| formula | space group | method | result |
|---|---|---|---|
| CsMn₂PSe | I4mm | r2SCAN+rVV10 | max. AM spin splitting 0.97 eV; average altermagnetic spin splitting 0.385 eV; E(lowest non-altermagnetic order) − E(lowest altermagnetic order) 1.5 meV per magnetic atom |
| Mn₇O₈ | Fm-3m | PBEsol, on the structure from r2SCAN+U | electronic dielectric constant calculated with PBEsol 8.83 |